With GFN1-xTB (tight binding), we obtain for ordered BeTe0.75Se0.25 (Amm2) an excess enthalpy over a mechanical mixture of P42/mnm BeSe and P42/mnm BeTe of 31.29 meV atom⁻¹.